DFT results

BCl* → B* + Cl* on Ru(0001) was studied in harmonic transition-state theory on RPBE//rev-vdW-DF2, where its log10 of the forward rate constant in s⁻¹ at 200 °C equals 2.8, its log10 of the forward rate constant in s⁻¹ at 300 °C equals 4.5, its log10 of the forward rate constant in s⁻¹ at 400 °C equals 5.6 and its log10 of the reverse rate constant in s⁻¹ at 300 °C, per site at unit coverages equals 5.1. Within r²SCAN+rVV10, a C atom (in C9H24HfN3; bonded to 3 H and C; C-C 1.52 Å) of the adsorbed product of the step Hf(NEtMe)4 → Hf(NEtMe)3* + NEtMe* on clean monoclinic HfO$_{2}$($\bar{1}$11) surface (adsorption density 0.76 nm⁻²) (remark: the product may have lower forms) is found to have a r(C-H) of 1.09 Å and a z − z(top heavy atom of the adsorbate-free surface) of 1.6 Å. A C atom (bonded to 3 H and S) of intact adsorbed MeSH on pristine (001) facet of C54-type TiSi$_{2}$ (adsorption density 0.64 nm⁻²) was studied in RPBE ΔSCF on r²SCAN+rVV10 geometries (remark: not checked against measurements; the thin slab distorts; the surface is metastable, as it has a lower form), where its core-level C 1s binding-energy shift (relative to C bonded to 3 H and S in gaseous MeSH, after adding the adsorbate-free surface's work function) equals -2.28 eV. Within transition-state theory on ωB97M-V//r²SCAN+rVV10, the etch step (*Ge)2(*GeH)SiH + HF(g) → (*Ge)2SiHF + *GeH2 (HF breaking the Si-Ge dimer bond) on Si$_{0.5}$Ge$_{0.5}$(100) (2×1) reconstruction with one H on each atom of the dimers (initial bond lengths at one Si site: Si–H 1.49 Å, Si–Ge 2.38, 2.39, 2.44 Å, cell area 1.22 nm²) (remark: r2SCAN+rVV10 missed its lab check on barriers; one random arrangement of the alloy) is found to have a log10 of the reaction rate per free site (s⁻¹) from the gas at 1 Torr and 25 °C of -19.8, a log10 of the reaction rate per free site (s⁻¹) from the gas at 1 Torr and 250 °C of -9.9, a log10 of the reaction rate per free site (s⁻¹) from the gas at 1 Torr and 600 °C of -4.5, a log10 of the rate constant (s⁻¹) from the adsorbed state at 25 °C of -13.9 and a log10 of the rate constant (s⁻¹) from the adsorbed state at 250 °C of -2.8. Within harmonic transition-state theory on rev-vdW-DF2, the reaction Sc(CH3CH(CH2)CH3)Cp2* → Sc(CH3C(CH2)CH3)Cp2* + H* on Al/Sc-terminated Al3Sc(111) (remark: this method missed its lab check on barriers; a pose with a barely broken bond is lower) is found to have a log10 of the forward rate constant in s⁻¹ at 200 °C of 9.2, a log10 of the forward rate constant in s⁻¹ at 300 °C of 10.0 and a log10 of the forward rate constant in s⁻¹ at 400 °C of 10.6. the gas-phase dissociative electron attachment e⁻ + Te(NMe2)(OH) → Te(OH)⁻ + NMe2 was studied in B2GP-PLYP-D3(BJ)//ωB97X-D3(BJ) (remark: not checked against measurements), where its thermodynamic energy threshold E$_{thr}$ at 0 K equals 0.26 eV. Within LDA, HfO$_{2}$:Y (Pca2₁, 6.25% cation-site substitution, 1.56% of O sites vacant for charge balance) (cell and ions relaxed to zero stress, single Hf$_{30}$Y$_{2}$O$_{63}$ SQS cell) is found to have a lattice parameter a of 5.194 Å, a b-axis length of 4.993 Å and a c-axis length of 5.026 Å. Within B3LYP-D4/C-PCM with 12 explicit outer waters, [ReO$_{3}$F(OH)]⁻ in aqueous solution (singlet, trigonal-bipyramidal structure) is found to have an average Re–F bond length of 2.121 Å, a mean Re–oxo bond distance of 1.725 Å, a Re–O(H) bond length (avg.) of 1.894 Å, a number of H-bonds donated by the solute to the outer waters of 1 and a count of accepted hydrogen bonds from outer-sphere water of 5. the reaction Rh(cod)(Cp)* → Rh(cod)* + (Cp)* on Rh(111) precovered with 5.1 H per nm² (1.57 nm² cell, cod: 1,5-cyclooctadiene) was studied in optB88-vdW//rev-vdW-DF2 (remark: the same calculation in rev-vdW-DF2 missed its lab check on clean surfaces' barriers; the path may rise further; only an estimate, as no saddle converged), where its activation energy from the adsorbed reactant equals 0.47 eV. H2 adsorbed on a-SiO$_{2}$ (4.1 OH/nm²) bearing O-MoO$_{2}$Br* from O-H* + MoO$_{2}$Br$_{2}$ → O-MoO$_{2}$Br* + HBr (A = 1.45 nm² per cell) was studied in transition-state theory on ωB97M-V//r²SCAN+rVV10 (remark: not checked against measurements; one patch of a glass that a learned potential made; the slab has a lower form), where its Arrhenius activation energy for molecular desorption (250 °C) equals 0.05 eV, its log10 of the first-order rate constant for molecular desorption in s⁻¹ at 150 °C equals 12.4, its log10 of the first-order rate constant for molecular desorption in s⁻¹ at 250 °C equals 12.6, its log10 of the first-order rate constant for molecular desorption in s⁻¹ at 350 °C equals 12.6 and its log10 of the first-order rate constant for molecular desorption in s⁻¹ at 450 °C equals 12.7. Within ωB97X-D3(BJ), gaseous ReO2Me⁻ (doublet, anion of: methyldioxorhenium) is found to have a centre-to-ligand Re–O distance of 1.723 Å, a distance between Re and C of 2.120 Å, a C–Re–O valence angle of 115 degrees and an O-Re-O bond angle of 130 degrees. An O atom (bonded to 3 In and 1 Ga; 2.99 Å from the defect) at an O vacancy (charge +2; the missing O was bonded to 2 In and 2 Zn; nearest metals Zn at 2.2 Å, Zn at 2.7 Å, In at 2.9 Å, Ga at 3.1 Å and Ga at 3.1 Å) in amorphous In-Ga-Zn oxide (In:Ga:Zn = 3:1:1) was studied in r2SCAN (remark: not checked against measurements; a learned potential made the glass; without the cell's charged background, about 0.2 eV higher per unit of positive charge; with the core hole its sign may differ), where its O 1s binding energy shift without final-state effects, relative to the O average in the defect-free film equals 0.65 eV and its initial-state O 1s core-level shift (CLS) from the same atom's binding energy in the pristine structure equals -0.04 eV.